Calculations on dissociative ionization of gaseous CBr$_2$I into CBr$_2$ + I⁺ + 2 e⁻ by electron impact with CCSD(T)//ωB97X-D3(BJ) (remark: not checked against measurements) yield a minimum energy thermochemically required for the reaction at 0 K of 11.90 eV.

Calculations on the fragmentation of an isolated SnH$_2$(PH$_3$) molecule into SnH$_2$⁻ and PH$_3$ upon electron attachment with B2GP-PLYP-D3(BJ)//ωB97X-D3(BJ) (remark: not checked against measurements) yield a minimum energy thermochemically required for the reaction at 0 K of -0.44 eV.

With PBE0-D3(BJ)//ωB97X-D3(BJ), we obtain for the gas-phase ion-pair formation e⁻ + GaCl(OEt) → GaCl⁻ + OEt⁺ (rearranged) + e⁻ (remark: not checked against measurements) a minimum energy thermochemically required for the reaction at 0 K of 7.52 eV.

With B2GP-PLYP-D3(BJ)//ωB97X-D3(BJ), we obtain for the gas-phase dissociative ionization e⁻ + GaMe2Et → GaMeEt⁺ + CH3 + 2 e⁻ (remark: not checked against measurements) a minimum energy thermochemically required for the reaction at 0 K of 8.95 eV.

Calculations on the gas-phase ion-pair formation e⁻ + SiCl3(NCO) → SiCl3⁺ + NCO⁻ + e⁻ with CCSD(T)//ωB97X-D3(BJ) (remark: not checked against measurements) yield a minimum energy thermochemically required for the reaction at 0 K of 9.38 eV.

With B2GP-PLYP-D3(BJ)//ωB97X-D3(BJ), we obtain for the gas-phase dissociative electron attachment e⁻ + Al(SiMe3)Cl2 → Al(SiMe3)Cl⁻ + Cl (remark: not checked against measurements) a minimum energy thermochemically required for the reaction at 0 K of 3.50 eV.

With PBE0-D3(BJ)//ωB97X-D3(BJ), we obtain for the gas-phase dissociative ionization e⁻ + nPrCOOH → CH2C(O)OH + C2H5⁺ + 2 e⁻ (parent molecule: butyric acid) a minimum energy thermochemically required for the reaction at 0 K of 11.64 eV.

With r2SCAN-D4//ωB97X-D3(BJ), we obtain for the gas-phase dissociative electron attachment e⁻ + Ta(NEt2) → Ta⁻ + NEt2 (remark: not checked against measurements; an atom's spin-orbit lowering may be too small) a minimum energy thermochemically required for the reaction at 0 K of 3.43 eV.

Calculations on the gas-phase dissociative electron attachment e⁻ + Te(NMe2)2 → Te(NMe2)⁻ + NMe2 with r2SCAN-D4//ωB97X-D3(BJ) (remark: not checked against measurements) yield a minimum energy thermochemically required for the reaction at 0 K of -0.05 eV.

With B2GP-PLYP-D3(BJ)//ωB97X-D3(BJ), we obtain for electron-impact cracking of SnH$_2$I$_2$ gas to SnHI$_2$⁺ + H + 2e⁻ (remark: not checked against measurements) a minimum energy thermochemically required for the reaction at 0 K of 10.33 eV.

With PBE0-D3(BJ)//ωB97X-D3(BJ), we obtain for the gas-phase dissociative electron attachment e⁻ + AlMe(OMe) → Al(OMe) + CH3⁻ (remark: not checked against measurements) a minimum energy thermochemically required for the reaction at 0 K of 1.54 eV.

With r2SCAN-D4//ωB97X-D3(BJ), we obtain for the gas-phase dissociative ionization e⁻ + GeMe3(StBu) → GeMe3 + StBu⁺ (rearranged) + 2 e⁻ (remark: not checked against measurements) a minimum energy thermochemically required for the reaction at 0 K of 9.48 eV.

With PBE0-D3(BJ)//ωB97X-D3(BJ), we obtain for the gas-phase dissociative electron attachment e⁻ + SiH2(OMe2) → SiH(OMe2) + H⁻ (remark: not checked against measurements) a minimum energy thermochemically required for the reaction at 0 K of 2.57 eV.

With ωB97M-V//ωB97X-D3(BJ), we obtain for the gas-phase dissociative ionization e⁻ + PtMe2(cod) → PtMe(cod)⁺ + CH3 + 2 e⁻ (cod: 1,5-cyclooctadiene) (remark: not checked against measurements) a minimum energy thermochemically required for the reaction at 0 K of 8.96 eV.

Calculations on the gas-phase ion-pair formation e⁻ + AuMe(CO) → AuMe⁻ + CO⁺ + e⁻ with r2SCAN-D4//ωB97X-D3(BJ) (remark: not checked against measurements) yield a minimum energy thermochemically required for the reaction at 0 K of 14.86 eV.

With B2GP-PLYP-D3(BJ)//ωB97X-D3(BJ), we obtain for the gas-phase dissociative electron attachment e⁻ + CH2FCF2 → CF2⁻ + CH2F (parent molecule: 1,1,2-trifluoroethyl radical) (remark: not checked against measurements) a minimum energy thermochemically required for the reaction at 0 K of 2.20 eV.

Calculations on the gas-phase dissociative ionization e⁻ + Ti(NMe2)(OH) → Ti(OH) + NMe2⁺ + 2 e⁻ with CCSD(T)//ωB97X-D3(BJ) (remark: not checked against measurements; a ground state's spin is unsure; the ion is taken intact, though it has a lower isomer) yield a minimum energy thermochemically required for the reaction at 0 K of 12.84 eV.

Calculations on Cl⁻ production by DEA to gas-phase IrCl(PF3) with Ir(PF3) as the neutral fragment with B2GP-PLYP-D3(BJ)//ωB97X-D3(BJ) (remark: not checked against measurements) yield a minimum energy thermochemically required for the reaction at 0 K of -0.29 eV.

Calculations on the NH$_2$⁺ + Ta(NH$_2$) + 2e⁻ fragmentation channel of gas-phase Ta(NH$_2$)$_2$ under electron impact with B2GP-PLYP-D3(BJ)//ωB97X-D3(BJ) (remark: not checked against measurements; spin-contaminated) yield a minimum energy thermochemically required for the reaction at 0 K of 15.54 eV.

With ωB97M-V//ωB97X-D3(BJ), we obtain for the gas-phase dissociative electron attachment e⁻ + TiCl(OEt) → TiCl⁻ + OEt (remark: not checked against measurements; a structure keeps a stray imaginary mode) a minimum energy thermochemically required for the reaction at 0 K of 3.56 eV.

Calculations on the fragmentation of an isolated ZrF(OH)$_2$ molecule into ZrF(OH)⁻ and OH upon electron attachment with B2GP-PLYP-D3(BJ)//ωB97X-D3(BJ) (remark: not checked against measurements) yield a minimum energy thermochemically required for the reaction at 0 K of 4.94 eV.

Calculations on dissociative electron attachment to gas-phase CHF$_2$I yielding CF$_2$I⁻ + H with r2SCAN-D4//ωB97X-D3(BJ) (remark: not checked against measurements) yield a minimum energy thermochemically required for the reaction at 0 K of 1.63 eV.

Calculations on the gas-phase dissociative electron attachment e⁻ + Si(tBu)Cl3 → Si(tBu)Cl2⁻ + Cl with PBE0-D3(BJ)//ωB97X-D3(BJ) (remark: not checked against measurements) yield a minimum energy thermochemically required for the reaction at 0 K of 2.58 eV.

Calculations on the gas-phase dissociative electron attachment e⁻ + Htfac → CH3C(O)CHCCF3 + OH⁻ (parent molecule: trifluoroacetylacetone (enol)) with PBE0-D3(BJ)//ωB97X-D3(BJ) (remark: not checked against measurements) yield a minimum energy thermochemically required for the reaction at 0 K of 3.55 eV.